PBEsol gives CsLiHgTe2 in No. 119 (remark: without LO-TO splitting) a top optical phonon of 274 cm⁻¹.

r²SCAN predicts that Be2Ag4SiGeS8 in No. 38 (remark: doubtful) has a hole mass (harmonic mean over directions) of 0.591 m_e.

r²SCAN gives InGa2NAsP in Cm a volume of 19 Å³ per atom.

PET-OMat-S (machine-learned potential) predicts that Sr2Cu2HfSe5 in No. 12 has a bulk modulus of 46 GPa.

EAM (force field) predicts that Fe3Co4Ni5 in No. 123 has a bulk modulus of 160 GPa.

MVS predicts that hafnium oxide (HfO2) in No. 205 (cell parameters taken from PtO2) has a median energy of the optical transitions of 10.77 eV.

r²SCAN+rVV10 gives SrAsH in No. 160 (ε_biax = -0.75% in the (0001) plane) an onset of strong absorption (10 per μm) of 2.123 eV, a reflectance at 589 nm of 28.95 %, a refractive index at 589 nm of 3.263, an extinction coefficient at 589 nm of 0.444, a refractive index at 193 nm of 2.024 and an extinction coefficient at 193 nm of 1.925.

PBEsol predicts that Hg2Mg5S4Se3 in No. 160 has a hole mass (harmonic mean over directions) of 0.232 m_e.

r²SCAN predicts that Ba6Ni5O15 in No. 155 (at 9 GPa) has a computed band gap of 0.6 eV.

SevenNet-0 (machine-learned potential) predicts that LiSr2AgP2 in P-6m2 has an elastic constant C44 of 18.11 GPa, a Poisson's ratio (Hill average) of 0.311, a longitudinal speed of sound in a polycrystal of 4.334 km/s, a transverse speed of sound in a polycrystal of 2.268 km/s and an elastic Debye temperature of 265.2 K.

rev-vdW-DF2 predicts that Ti2SnPtS8 in No. 10 (under biaxial strain of +1% in the (001) plane, other dimensions fixed) has a computed band gap of 0.0 eV.

PBEsol predicts that Fe2Ni9Pb in No. 123 has an energy of formation of 0.0 eV per atom.